Simulation summary

compound, space group, case, theory, remark, result
bare (111) face of copper, -, "reaction [C4H9S]* + HfI4 → I* + [C4H9S]HfI3 at a full inhibitor layer of butanethiol (bound by BuSH → C4H9S* + ½ H2; 6.1 per nm²), less one molecule per cell,, 1.48 nm² surface unit cell, gas-phase pressure of 10 Pa", transition-state theory on optB88-vdW//r2SCAN+rVV10, "not checked against measurements; from a constrained structure, not a true saddle; with estimated vibrations", Arrhenius activation energy referenced to the adsorbed state at 250 °C 1.74 eV; log10 of the forward rate constant from the adsorbed state (s⁻¹) at 250 °C -3.0; lg of the reactive collision probability at the surface at 250 °C -13.9
wurtzite ZnO, -, "As_O, charge 0, spin 1/2, about Cs symmetry, nucleus: Zn with 3 O at 1.96 to 1.98 Å and 1 As at 2.35 Å, 2.35 Å from the atom with the most spin", HSE06, the isotropic part lacks core polarization, isotropic part of the zinc-67 hyperfine coupling 7.16 MHz; b(⁶⁷Zn) (hyperfine convention A∥ = a + 2b) 4.50 MHz
alpha-Ge, -, "Hg_Ge, M_tot = 1 μ_B at q = -1, M_tot = 0 μ_B at q = -2", DD-r2SCAN, such values missed their lab check, "reorganization energy in charge state -1, from the optimized geometry of charge state -2 0.03 eV; Huang–Rhys factor S for relaxation in charge state -1 from the geometry of charge state -2 2.6; effective phonon frequency ħΩ for charge state -1 in the -1/-2 configuration coordinate diagram 13 meV; reorganization energy in charge state -2, from the optimized geometry of charge state -1 0.04 eV; Huang–Rhys factor S for relaxation in charge state -2 from the geometry of charge state -1 2.9; effective phonon frequency ħΩ for charge state -2 in the -1/-2 configuration coordinate diagram 15 meV"
wurtzite-structure Al0.67Sc0.33N with 16.7% of its cation sites occupied by B, -, "(0001) monodomain film, in-plane biaxial strain +1%, a single quasi-random Al24Sc16B8N48 configuration", r²SCAN, not checked against measurements, "e33 2.53 C/m²; e31 -0.51 C/m²; e15 -0.24 C/m²; piezoelectric stress constant e31,f of a clamped thin film -2.08 C/m²"
bare TiN(100) surface, -, "reaction Mo(PhEt)2 → Mo(PhEt)* + PhEt* (Mo(PhEt)2 = bis(ethylbenzene)molybdenum) at a full inhibitor layer of butanal (bound by butanal → C4H7O* + ½ H2; 5.6 per nm²), less one molecule per cell,, 1.78 nm² surface unit cell, gas-phase pressure of 10 Pa", transition-state theory on r2SCAN+rVV10, "not checked against measurements; from a constrained structure, not a true saddle; with estimated vibrations", log10 of the prefactor of the reaction from the adsorbed state in s⁻¹ at 250 °C 12.8; log10 of the forward rate constant from the adsorbed state (s⁻¹) at 250 °C -67.6
a-HfO2 (6.7 OH/nm²), -, "reaction O-H* + IMe → O* and (IMe·H)* (IMe = 1,3-dimethylimidazol-2-ylidene), 1.19 nm² surface unit cell, gas-phase pressure of 10 Pa", transition-state theory on r2SCAN+rVV10, "this method missed its lab check on sticking probabilities; no saddle was found; one patch of a glass that a learned potential made; the product can fall back, so it assumes a further step that takes 1 s", "log10(r_net / s⁻¹) per site at 150 °C, competing reactions neglected -2.2; log10(r_net / s⁻¹) per site at 250 °C, competing reactions neglected -1.8; log10(r_net / s⁻¹) per site at 350 °C, competing reactions neglected -2.3; log10(r_net / s⁻¹) per site at 450 °C, competing reactions neglected -3.7"
2H-WS2, P6_3/mmc, "La_W, dopant-favourable growth limit, (Δμ_La, Δμ_W) = (-5.71, -1.92) eV with respect to the elements", r2SCAN+rVV10 with HSE06 band edges, not checked against measurements, defect formation energy of the -3 charge state for E_F at the valence band edge 8.72 eV
gaseous NiClBr, -, name: bromochloronickel, ωB97X-D3(BJ), -, harmonic wavenumber of normal mode 1 of 4 in order of increasing frequency 68 cm-1; harmonic wavenumber of normal mode 2 of 4 in order of increasing frequency 69 cm-1; harmonic wavenumber of normal mode 3 of 4 in order of increasing frequency 278 cm-1; harmonic wavenumber of normal mode 4 of 4 in order of increasing frequency 486 cm-1